Calculated properties

DFT (PBEsol) gives the antimony impurity atom on the (110) facet of Mo [Im-3m] (one terrace-adsorbed Sb atom per 8.1 Å of ledge, on an unreconstructed vicinal (5 4 -1) face with ledges along [1-11] and terraces 11.5 Å across) (remark: converged only to about 0.04 eV) a WF shift vs. the pristine surface of 0.01 eV.